| crystal | case | functional | remark | result |
|---|---|---|---|---|
| gaseous W(vtms)(CO)4 | name: tetracarbonyl(vinyltrimethylsilane)tungsten | ωB97M-V//ωB97X-D3(BJ) | - | ΔE_relax (cation, neutral geometry → rearranged cation geometry) -0.31 eV; change in anion energy upon optimization from the neutral structure (anion rearranges) -1.09 eV |
| gaseous Hf(NMe2)3(NSi2H6) | name: tris(dimethylamido)(disilylamido)hafnium | ωB97M-V//ωB97X-D3(BJ) | - | ΔE_relax (cation, neutral geometry → rearranged cation geometry) -0.81 eV |
| gaseous BCl2(hmds) | name: (bis(trimethylsilyl)amino)dichloroborane | ωB97M-V//ωB97X-D3(BJ) | - | cation relaxation energy (E_relaxed − E_neutral geometry) -0.79 eV |
| gaseous Zr(NCO)(NMe2)3 | name: tris(dimethylamido)(isocyanato)zirconium | ωB97M-V//ωB97X-D3(BJ) | - | cation relaxation energy (E_relaxed − E_neutral geometry) -0.83 eV |
| gaseous Co(CO)2(NO)(PMe3) | name: dicarbonyl(nitrosyl)(trimethylphosphine)cobalt | ωB97M-V//ωB97X-D3(BJ) | spin-contaminated | cation relaxation energy (E_relaxed − E_neutral geometry) -0.52 eV |
| gaseous Se(NH2)(NEt2) | name: amido(diethylamido)selenium | ωB97M-V//ωB97X-D3(BJ) | the ion is at best metastable | cation relaxation energy (E_relaxed − E_neutral geometry) -1.21 eV |
| gaseous AsMe2(NEtMe) | name: (ethylmethylamino)dimethylarsine | ωB97M-V//ωB97X-D3(BJ) | - | cation relaxation energy (E_relaxed − E_neutral geometry) -0.66 eV |
| gaseous Si(OMe)3(dmp) | name: (3-dimethylaminopropyl)trimethoxysilane | ωB97M-V//ωB97X-D3(BJ) | - | cation relaxation energy (E_relaxed − E_neutral geometry) -0.84 eV |